Compound; Case; Method; net charge of the reacting C atom from Bader analysis of the transition state [e]
silanol-terminated SiO2(101) in the α-cristobalite structure, α_OH = 4.9 OH/nm² (single silanols only); "reaction O-VO(OiPr)2* + H → O-VO(OiPr)(OCMe2)* + H2 (hydrogen abstraction by a radical; following O-H* + VO(OiPr)3 → O-VO(OiPr)2* + iPrOH; the grafted V is bonded to one O of the surface), A = 1.63 nm² per surface cell"; r2SCAN+rVV10; 0.50